Compound & Space group & experiment & Method & Result \\
\hline
monoclinic CaB2O4 (calcium metaborate) & Cc & - & r2SCAN shifted to the HSE06 gap & n∞ 1.68; electronic dielectric constant 2.82; 589 nm refractive index 1.69; zero-frequency electronic birefringence Δn(0) 0.034; optical birefringence at 589 nm 0.035; Abbe's number 74 \\
C16H14N4O6 & C2/c & - & r2SCAN+rVV10 shifted to the HSE06 gap & n∞ 1.84; electronic dielectric constant 3.39; 589 nm refractive index 1.95; zero-frequency electronic birefringence Δn(0) 0.495; optical birefringence at 589 nm 0.646; lowest photon energy with direct absorption coefficient α_dir ≥ 1 μm⁻¹ 2.41 eV \\
monoclinic mercury palladium bromide (HgPdBr6) & C2/m & - & r2SCAN+rVV10 shifted to the HSE06 gap & n∞ 3.00; electronic dielectric constant 8.99; 589 nm refractive index 3.07; zero-frequency electronic birefringence Δn(0) 0.349; optical birefringence at 589 nm 2.067; lowest photon energy with direct absorption coefficient α_dir ≥ 1 μm⁻¹ 1.48 eV \\
triclinic iron zirconium fluoride (FeZrF6) & P-1 & - & r2SCAN+U shifted to the HSE06 gap & n∞ 1.49; electronic dielectric constant 2.22; 589 nm refractive index 1.50; zero-frequency electronic birefringence Δn(0) 0.020; optical birefringence at 589 nm 0.024; Abbe's number 49 \\
triclinic cobalt metavanadate & - & - & r2SCAN+U shifted to the HSE06 gap & n∞ 2.42; electronic dielectric constant 5.85; 589 nm refractive index 2.59; zero-frequency electronic birefringence Δn(0) 0.172; optical birefringence at 589 nm 0.229; Abbe's number 9.4 \\
orthorhombic molybdenum iron phosphide (MoFe2P12) & Pbcn & - & r2SCAN shifted to the HSE06 gap & n∞ 4.12; electronic dielectric constant 16.9; 589 nm refractive index 4.73; zero-frequency electronic birefringence Δn(0) 0.041; optical birefringence at 589 nm 0.221; lowest photon energy with direct absorption coefficient α_dir ≥ 1 μm⁻¹ 1.20 eV \\
Na2CoAgH6 & P-3m1 & - & r2SCAN shifted to the HSE06 gap & n∞ 1.95; electronic dielectric constant 3.80; 589 nm refractive index 2.03; zero-frequency electronic birefringence Δn(0) 0.331; optical birefringence at 589 nm 0.412; Abbe's number 14 \\
monoclinic K3PuO4(OH)2·2H2O & P2_1/c & - & r2SCAN shifted to the HSE06 gap & n∞ 1.77; electronic dielectric constant 3.12; 589 nm refractive index 1.82; zero-frequency electronic birefringence Δn(0) 0.179; optical birefringence at 589 nm 0.209; Abbe's number 19 \\
MgHg2Te3 & Cmc21 & - & r2SCAN+rVV10 shifted to the HSE06 gap & n∞ 2.90; electronic dielectric constant 8.40; 589 nm refractive index 3.27; zero-frequency electronic birefringence Δn(0) 0.016; optical birefringence at 589 nm 0.035; lowest photon energy with direct absorption coefficient α_dir ≥ 1 μm⁻¹ 1.18 eV \\
α-dinitrogen tetroxide & - & - & r2SCAN+rVV10 shifted to the HSE06 gap & n∞ 1.77; electronic dielectric constant 3.15; 589 nm refractive index 1.82; Abbe's number 24; lowest photon energy with direct absorption coefficient α_dir ≥ 1 μm⁻¹ 4.41 eV; computed excess of the optical onset over the energy gap 0.00 eV \\
triclinic cerium titanium oxide (CeTi2O5) & P-1 & - & r2SCAN+U shifted to the HSE06 gap & n∞ 2.36; electronic dielectric constant 5.58; 589 nm refractive index 2.14; zero-frequency electronic birefringence Δn(0) 0.510; optical birefringence at 589 nm 0.655; lowest photon energy with direct absorption coefficient α_dir ≥ 1 μm⁻¹ 0.89 eV \\
Se & P3221 & Se (amorphous): refractive index = 2.5; Se (trigonal, P3121): size of the birefringence = 1.04; Se (α-monoclinic, P21/c): electronic permittivity = 6.1 & r2SCAN+rVV10 shifted to the HSE06 gap & n∞ 2.80; electronic dielectric constant 7.84; 589 nm refractive index 3.34; zero-frequency electronic birefringence Δn(0) 0.676; optical birefringence at 589 nm 0.943; lowest photon energy with direct absorption coefficient α_dir ≥ 1 μm⁻¹ 1.97 eV \\
monoclinic NaAgV2O4F4 & P2/c & - & r2SCAN shifted to the HSE06 gap & n∞ 2.11; electronic dielectric constant 4.45; 589 nm refractive index 2.26; zero-frequency electronic birefringence Δn(0) 0.187; optical birefringence at 589 nm 0.262; Abbe's number 8.2 \\
hexagonal zinc cobalt oxide (Zn2Co3O8) & P6_3mc & - & r2SCAN+U shifted to the HSE06 gap & n∞ 2.76; electronic dielectric constant 7.62; 589 nm refractive index 3.30; zero-frequency electronic birefringence Δn(0) 0.338; optical birefringence at 589 nm 0.615; lowest photon energy with direct absorption coefficient α_dir ≥ 1 μm⁻¹ 2.36 eV \\
triclinic C10H14N2O2S & P-1 & - & r2SCAN+rVV10 shifted to the HSE06 gap & n∞ 1.69; electronic dielectric constant 2.85; 589 nm refractive index 1.72; zero-frequency electronic birefringence Δn(0) 0.129; optical birefringence at 589 nm 0.146; Abbe's number 29 \\
NaBa2AcTe4 & P2/m & - & r2SCAN+rVV10 shifted to the HSE06 gap & n∞ 2.42; electronic dielectric constant 5.83; 589 nm refractive index 2.67; zero-frequency electronic birefringence Δn(0) 0.060; optical birefringence at 589 nm 0.090; lowest photon energy with direct absorption coefficient α_dir ≥ 1 μm⁻¹ 2.52 eV \\